Simulation summary

InGaZnO4 quenched into the amorphous state at 3 K ps⁻¹, In atom (neighbours O at 2.03, 2.09, 2.20, 2.24 and 2.34 Å; nearest metal Zn at 2.88 Å; 2.65 Å from the defect) at interstitial H (charge +1; as a hydroxyl; nearest metals Zn at 2.5 Å, Zn at 2.6 Å, In at 2.7 Å, Zn at 2.9 Å and Zn at 3.0 Å); LAK on r2SCAN geometries (remark: such values missed their lab check, which had only other elements; a learned potential made the glass); quadrupole coupling constant C_Q of ¹¹⁵In: -316 MHz; EFG asymmetry parameter η: 0.18